Calculations on an isolated neutral He–Br atom pair (lowest-energy state found, ratio of the interatomic potential to the unscreened nuclear repulsion) with scalar-relativistic r2SCAN (remark: not checked against measurements) yield an interatomic screening function at 1.3 Å separation of 0.00766, an interatomic screening function at 1.4 Å separation of 0.00586, an interatomic screening function at 1.5 Å separation of 0.00445, an interatomic screening function at 1.6 Å separation of 0.00336, an interatomic screening function at 1.8 Å separation of 0.00189 and an interatomic screening function at 2 Å separation of 0.00103.
Calculations on Se-substitutional As in freestanding ML 1T-ZrSe2 with hybrid DFT (HSE06) (remark: depends on the cell's size; such values missed their lab check) yield a (+2/+1) double donor level above the valence band of -0.14 eV, a (+2/+1) double donor level below the conduction band of 1.35 eV and a CTL (+2/+1) w.r.t. vacuum of -6.32 eV.
Calculations on O-covered NiSi2(111) surface with Si termination (atomic O adlayer) (slab cell with a surface area of 1.15 nm²) with rev-vdW-DF2 (remark: not checked against measurements; the surface itself rearranges; at best metastable in rev-vdW-DF2; lies above a mixture of thinner and denser layers in rev-vdW-DF2; may be far too high, as forms that rebuild the surface were set aside) yield an average formation energy per adsorbate with respect to O2 gas, 12.2 adsorbates/nm² of -2.72 eV.
Calculations on monoclinic (P21/c) Hf0.5Zr0.5O2 where Y occupies 6.25% of the cation sites and F occupies 3.12% of the anion sites (zero stress, one Hf15Zr15Y2O62F2 special quasirandom structure (SQS)) with DFT (LDA) (remark: not checked against measurements) yield a minimum pseudocubic lattice parameter of 5.097 Å, an intermediate edge length of the pseudocubic cell of 5.171 Å and a longest pseudocubic lattice parameter of 5.249 Å.
With DD-PBE0 on HSE06 geometries, we obtain for a Cr-on-Hf substitution in monoclinic hafnium dioxide (charge 0, spin 1, about C1 symmetry, nucleus: Cr with 6 O at 1.80 to 2.28 Å, part of the defect and with the most spin) (remark: transition-metal guests' couplings missed their lab check; the orbital term is left out, and may be large) an isotropic component of the chromium-53 hyperfine tensor of 29.4 MHz and a b(⁵³Cr) (hyperfine convention A∥ = a_iso + 2b) of -12.5 MHz.
Calculations on B33 nickel titanium (after r2SCAN structural relaxation, unit cell with a < c < b) with r2SCAN + Boltzmann transport with a constant mean free path (remark: not checked against measurements) yield a relative resistivity change in a transverse magnetic field (orbital effect, averaged over three axes, B times mean free path of 100 T nm) of 1.2 %, a relative resistivity change in a transverse magnetic field (orbital effect, averaged over three axes, B times mean free path of 1000 T nm) of 37 %, an orbital Δρ/ρ (B ∥ I, three-axis average, Bℓ = 100 T nm) of 0.52 % and an orbital Δρ/ρ (B ∥ I, three-axis average, Bℓ = 1000 T nm) of 8.8 %.
With r2SCAN on r2SCAN+rVV10 geometries, we obtain for the reaction La-O + NH3 → La-NH2 + H-O of one molecule with one La-O bond in LaAlO3 with an amorphous structure (attack at La in 6-fold O coordination, breaking a typical 2.45 Å bond to O, which has 1 Al and 3 La nearest neighbors and bond angles of 99°, 112° and 121° with that bond) (remark: barely checked against measurements; a learned potential made the glass; other bonds change too; probably about 0.2 eV too low, to judge by coupled cluster on molecules; the search is unsure in glasses with a metal; the attacked bond doesn't fully break; a higher saddle may lie on the way) an ETS (vs. free gas + empty glass) of 2.21 eV and a ΔE‡ relative to the molecule's lowest minimum beside the bond of 0.17 eV.
With DFT (r2SCAN), we obtain for S substituting for Al at the coincidence interface of RuAl(110) with Ta-terminated WC-type TaN(0001) (one solute atom per 1.51 nm², matched at 6:10 surface cells, rotated by 24.7°, TaN strained by 1.6% and -0.5%) (remark: not checked against measurements; an idealized interface, with no sites tried inside the TaN; the host has moments that may be an artifact; may not be fully relaxed; the conductor would break within itself first) a ΔE_seg (substitutional site in bulk RuAl → TaN fracture surface, < 0 if bound) of -2.17 eV.